antipolar Pbca-HfO2 with 6.25% of the host cations replaced by lanthanum and 6.25% by tantalum, epitaxially strained to the (001) plane of the polar phase at +2% biaxial strain, in its own lowest-energy orientation, single Hf28La2Ta2O64 SQS / DFT-r2SCAN (remark: not checked against measurements) / ΔE relative to the polar Pca2_1 film: -11.9 meV per formula unit
antipolar Pbca phase of Hf0.5Zr0.5O2 with Ba substituted on 3.12% of the cation sites and 1.56% of the O sites vacant for charge compensation, epitaxially strained to the (001) plane of the polar phase at +1% biaxial strain, in its own lowest-energy orientation, single Zr16Hf15BaO63 SQS / r²SCAN+rVV10 (remark: not checked against measurements) / ΔE relative to the polar Pca2_1 film: -22.1 meV per formula unit
antipolar Pbca phase of Hf0.5Zr0.5O2 with Al substituted on 12.5% of the cation sites and 3.12% of the O sites vacant for charge compensation, epitaxially strained to the (111) plane of the polar phase at 0% biaxial strain, in its own lowest-energy orientation, single Hf14Zr14Al4O62 SQS / DFT-PBEsol (remark: not checked against measurements; the polar phase is strongly distorted; a more distorted form of the stress-free polar phase is lower) / ΔE relative to the polar Pca2_1 film: -0.3 meV per formula unit
antipolar Pbca phase of ZrO2 with La substituted on 6.25% of the cation sites and 1.56% of the O sites vacant for charge compensation, epitaxially strained to the (111) plane of the polar phase at +1% biaxial strain, in its own lowest-energy orientation, single Zr30La2O63 SQS / DFT-PBEsol (remark: not checked against measurements) / ΔE relative to the polar Pca2_1 film: -4.6 meV per formula unit